Simulation summary

We ran hybrid DFT (HSE06) on the nickel thallium telluride Ni3TlTe3 (P63/m) and found that its calculated band gap is 0.0 eV.
When ScY2AlO6 (R3) is calculated with DFT (LDA), the calculated minimum direct energy gap is 4.505 eV.
We ran PET-MAD-S 1.6+D3(BJ) (machine-learned potential) on ordered GaTe0.5Se0.25S0.25 (P3m1) and found that its elastic tensor component C44 is 10.59 GPa.
We ran DFT-PBE on HgNPSi (P3m1) (under uniaxial strain of -0.75% in the [11-20] direction) (remark: without LO-TO splitting) and found that its highest-frequency Γ mode without LO–TO splitting is 915 cm^-1.
We ran PET-MAD-S 1.6 (machine-learned potential) on CNZr2 (P4/mmm) (under uniaxial strain of +1.5% in the [100] direction) and found that its ΔE vs. the undeformed cell is 2.874 meV per atom and its uniaxial stress σ (positive in tension) is 4.959 GPa.
When intermetallic La11Ni4In9 (Cmmm) is calculated with DFT-PBEsol, the V/N is 26 A^3/atom.
We ran vdW-DF-cx on titanium aluminide (P4/nmm) (under uniaxial strain of -1.5% in the [100] direction) and found that its density of states within about 0.2 eV of the Fermi energy is 0.917 states/eV per atom, its Fermi velocity averaged over the Fermi surface is 2.708 10⁵ m/s, its ΔE vs. the undeformed cell is 1.727 meV per atom and its uniaxial stress σ (positive in tension) is -2.504 GPa.
When PtAg3 (Pm-3m) is calculated with DFT (r2SCAN), the V/N is 17 A^3/atom.